Calculated properties

compound & symmetry & case & method & result \\
\hline
rhombohedral BaRh$_{2}$Cd & R$\bar{3}$m, No. 166 & - & DFT-LDA & density of states N(E) averaged over approximately E$_{F}$ ± 0.2 eV 0.584 states/eV per atom \\
rhombohedral Ti$_{2}$Cu$_{2}$C & R$\bar{3}$m, No. 166 & - & r²SCAN & density of states N(E) averaged over approximately E$_{F}$ ± 0.2 eV 0.552 states/eV per atom; directionally averaged bare plasma frequency 2.895 eV; free-carrier plasma energy in the ab plane 3.053 eV; c-axis unscreened plasma energy 2.549 eV; product of resistivity and electron mean free path, averaged over directions 17.33 10⁻¹⁶ Ω m²; product of resistivity and electron mean free path in the ab plane 16.45 10⁻¹⁶ Ω m² \\
Ca3Cd2Al & P4/mmm & on the lattice of Ca3Mg2Al & r²SCAN & density of states N(E) averaged over approximately E$_{F}$ ± 0.2 eV 0.556 states/eV per atom; directionally averaged bare plasma frequency 5.700 eV; free-carrier plasma energy in the ab plane 5.689 eV; c-axis unscreened plasma energy 5.720 eV; product of resistivity and electron mean free path, averaged over directions 12.79 10⁻¹⁶ Ω m²; product of resistivity and electron mean free path in the ab plane 12.65 10⁻¹⁶ Ω m² \\
Sr2Zn4InGaGe2 & Amm2 & on the lattice of Sr2Zn4AlGaGe2 & r2SCAN+SOC & density of states N(E) averaged over approximately E$_{F}$ ± 0.2 eV 0.224 states/eV per atom \\